Computed values

## CuSr₂Cl₄I₂ (space group I4/mmm), at 1.5 GPa
rVV10 results
density of states within about 0.2 eV of the Fermi level: 0.374 states/eV per atom

## rock-salt TiN (space group Fm-3m), +2.4% biaxial strain in the (111) plane
DFT-PBE results
density of states within about 0.2 eV of the Fermi level: 0.427 states/eV per atom
mean Fermi velocity: 6.896 10⁵ m/s
energy relative to the unstrained cell: 18.36 meV/atom
mean in-plane stress, positive in tension: 12.22 GPa

## Sn₂CuAgNi₄ (space group R3̄m)
AM05 results
density of states within about 0.2 eV of the Fermi level: 0.523 states/eV per atom

## Sn₂CuAuNi₄ (space group Amm2)
SCAN results
density of states within about 0.2 eV of the Fermi level: 0.566 states/eV per atom

## cubic perovskite NbBaO₃ (space group Pm3̄m)
DFT-PBEsol results
remark: doubtful
density of states within about 0.2 eV of the Fermi level: 0.243 states/eV per atom

## LuN₂ (space group Fm3̄m)
DFT-PBEsol results
density of states within about 0.2 eV of the Fermi level: 1.211 states/eV per atom
mean Fermi velocity: 3.637 10⁵ m/s
Drude plasma energy (mean over directions): 7.119 eV
resistivity times mean free path, ρλ (mean over directions): 4.896 10⁻¹⁶ Ω m²

## Sb₂TlP₃ (space group P6̄m2)
r2SCAN+rVV10 results
density of states within about 0.2 eV of the Fermi level: 0.536 states/eV per atom

## CuMg₂O₃ (space group Immm), -0.8% uniaxial strain along [010]
DFT-PBE results
density of states within about 0.2 eV of the Fermi level: 0.512 states/eV per atom
spin polarisation near the Fermi level: -62.06 %
largest spin moment on one atom: 0.545 μB
energy relative to the unstrained cell: 0.482 meV/atom
uniaxial stress, positive in tension: -1.158 GPa